DFT results

formula & space group & theory & bulk modulus [GPa] \\
\hline
GdMoO4F & P21/c & r2SCAN+U & 86 \\
Lu2CI2 & R-3m & r2SCAN+D4 & 36 \\
Ba2ReO5 & Pnma & r2SCAN & 86 \\
Mg6AgIn3 & No. 11 & r2SCAN+rVV10 & 49 \\